{"formula": "SnGe2O5", "sg": "P21/c", "xc": "r2SCAN+rVV10", "ρ [g/cm^3]": 6.03, "energy relative to competing phases [meV/atom]": 59, "cohesive energy [eV atom⁻¹]": 4.97}
{"formula": "cubic Sc2RuCd", "sg": "No. 225", "xc": "r2SCAN+rVV10", "cell volume per atom [Å³/atom]": 18.4}
{"formula": "tetragonal SrFe5Ni4Si4", "sg": "No. 140", "case": "double counting: fixed, bands: pbesol, kelvin: 600", "xc": "PBEsol+DMFT at 600 K with a fixed double counting", "magnetic-ion contribution to the states at the poorer edge of the DMFT gap (0 if there is no gap or a wide band sets it) [%]": 0.00}
{"formula": "rhombohedral SnMo3SiN5", "sg": "No. 166", "xc": "r2SCAN+rVV10", "heat of formation [eV atom⁻¹]": -0.61}
{"formula": "Y4B3", "sg": "Pmm2", "xc": "r²SCAN", "cell volume per atom [Å³/atom]": 20.1}
{"formula": "perovskite potassium vanadium trifluoride", "case": "start: r²SCAN", "xc": "G0W0 from r2SCAN", "fundamental gap from single-shot GW on top of r²SCAN [eV]": 4.86, "minimum spin-conserving direct band gap (r2SCAN+G0W0) [eV]": 5.00, "exchange splitting of the conduction band minimum from G0W0 on top of r2SCAN [eV]": 0.00, "exchange splitting of the valence band maximum from G₀W₀ on top of r²SCAN [eV]": 0.00}
{"formula": "orthorhombic TiTa3O8", "sg": "No. 71", "xc": "GGA-PBEsol", "G [GPa]": 95.2, "Young modulus [GPa]": 252}
{"formula": "Zn4AsSe2I", "sg": "I-42m", "xc": "r2SCANh", "net magnetization [μB per atom]": 0.00}